* Ni₆GeSi in P4/mmm, tetragonal: r2SCAN meta-GGA (remark: metallic, and in good metals electrons carry most of the heat) bulk over shear modulus 2.16, longitudinal sound speed 6.46 km/s, transverse sound speed 3.46 km/s, mean sound speed 3.86 km/s, Debye temperature 522 K, minimum lattice thermal conductivity 1.5 W/(m K)